Zn/Mo(110) (single adatom)
functional: RPBE
remark: the same calculation in r2SCAN+rVV10 missed its lab check on metal adatoms
adsorption energy from the free atom (negative if bound): -1.128 eV

one Pt ad-atom on Pt(111), θ_O = 1/4
functional: GGA-PBEsol
remark: the same calculation in r2SCAN+rVV10 missed its lab check on metal adatoms; the adatom is metastable, as it's lower once it enters or rearranges the surface; the added element's arrangement is assumed
adsorption energy from the free atom (negative if bound): -4.526 eV

single Pt adatom on clean α-Al₂O₃(0001)
functional: r2SCAN+rVV10
remark: this method missed its lab check on metal adatoms
adsorption energy from the free atom (negative if bound): -2.445 eV

a single Cu adatom on Cu(100) with Ni in a quarter of its top layer
functional: r2SCAN+rVV10
remark: this method missed its lab check on metal adatoms; the added element's arrangement is assumed
adsorption energy from the free atom (negative if bound): -3.557 eV

a single Au adatom on bare β-Si3N4(0001)
functional: r2SCAN+rVV10
remark: this method missed its lab check on metal adatoms; the surface is metastable, as it has a lower form
adsorption energy from the free atom (negative if bound): -2.783 eV

isolated W adatom on Ru(0001) whose top layer contains Ta at a fraction of 1/4
functional: RPBE
remark: the same calculation in r2SCAN+rVV10 missed its lab check on metal adatoms; the added element's arrangement is assumed
adsorption energy from the free atom (negative if bound): -6.773 eV

single O_ad on clean W₂N(001) (β-Mo₂N type, tetragonal)
functional: rev-vdW-DF2
remark: not checked against measurements; the surface is metastable, as it has a lower form
adsorption energy from the free atom (negative if bound): -6.724 eV

one Rh adatom on Rh(111) with substitutional Ag at x = 0.25 in the first atomic layer
functional: GGA-PBEsol
remark: the same calculation in r2SCAN+rVV10 missed its lab check on metal adatoms; functionals disagree on its spin; the added element's arrangement is assumed
adsorption energy from the free atom (negative if bound): -5.152 eV

one Al adatom on Cl/Si(100)-(2×1) with Cl–Si–Si–Cl dimers
functional: HSE06+D3(BJ)//r2SCAN+rVV10
remark: the same calculation in r2SCAN+rVV10 missed its lab check on metal adatoms; a lower site between the capping atoms may have been missed; D3's coefficients switch near this geometry; may depend on the cell and k-mesh
adsorption energy from the free atom (negative if bound): -1.888 eV

adsorbed Ru monomer on ML 1T-HfS₂
functional: GGA-PBEsol
remark: the same calculation in r2SCAN+rVV10 missed its lab check on metal adatoms
adsorption energy from the free atom (negative if bound): -5.698 eV

a single Mo adatom on one layer of pseudomorphic W on Ta(110)
functional: GGA-PBEsol
remark: the same calculation in r2SCAN+rVV10 missed its lab check on metal adatoms; the added element's arrangement is assumed
adsorption energy from the free atom (negative if bound): -6.200 eV

W/Re(0001) (single adatom)
functional: GGA-PBEsol
remark: the same calculation in r2SCAN+rVV10 missed its lab check on metal adatoms
adsorption energy from the free atom (negative if bound): -7.239 eV

Mo/β-Mo₂N(001) (single adatom, clean surface)
functional: RPBE
remark: the same calculation in r2SCAN+rVV10 missed its lab check on metal adatoms; the adatom is metastable, as it's lower once it enters or rearranges the surface
adsorption energy from the free atom (negative if bound): -3.282 eV

single Ru adatom on one layer of pseudomorphic Mo on W(110)
functional: GGA-PBEsol
remark: the same calculation in r2SCAN+rVV10 missed its lab check on metal adatoms; the added element's arrangement is assumed
adsorption energy from the free atom (negative if bound): -7.194 eV

Mn/Al(111) (single adatom)
functional: RPBE
remark: the same calculation in r2SCAN+rVV10 missed its lab check on metal adatoms
adsorption energy from the free atom (negative if bound): -1.849 eV

N/Ag(111) (single adatom)
functional: r2SCAN+rVV10
remark: not checked against measurements
adsorption energy from the free atom (negative if bound): -1.705 eV

single C adatom on a clean TiN(111) slab terminated by Ti
functional: RPBE
remark: not checked against measurements; the slab's magnetism may be an artefact
adsorption energy from the free atom (negative if bound): -7.336 eV

adsorbed Co monomer on ML 1T-SnS₂
functional: r2SCAN+rVV10
remark: this method missed its lab check on metal adatoms
adsorption energy from the free atom (negative if bound): -3.979 eV

one Ir adatom on Ir(111) with substitutional Ga at x = 0.25 in the first atomic layer
functional: r2SCAN+rVV10
remark: this method missed its lab check on metal adatoms; the added element's arrangement is assumed
adsorption energy from the free atom (negative if bound): -5.641 eV

Mo/Au(111) (single adatom)
functional: r2SCAN+rVV10
remark: this method missed its lab check on metal adatoms
adsorption energy from the free atom (negative if bound): -2.520 eV

a single Co adatom on monolayer WS2
functional: GGA-PBEsol
remark: the same calculation in r2SCAN+rVV10 missed its lab check on metal adatoms
adsorption energy from the free atom (negative if bound): -3.166 eV

isolated Mo adatom on single-layer MoTe₂
functional: HSE06+D3(BJ)//r2SCAN+rVV10
remark: the same calculation in r2SCAN+rVV10 missed its lab check on metal adatoms; the adatom is metastable, as it's lower once it enters or rearranges the surface; functionals disagree on its spin
adsorption energy from the free atom (negative if bound): -1.404 eV

single Co adatom on Co(0001) with the in-plane lattice expanded by 1.5% in both directions
functional: r2SCAN+rVV10
remark: this method missed its lab check on metal adatoms
adsorption energy from the free atom (negative if bound): -3.979 eV

Ru/Nb(100) (single adatom)
functional: r2SCAN+rVV10
remark: this method missed its lab check on metal adatoms
adsorption energy from the free atom (negative if bound): -7.421 eV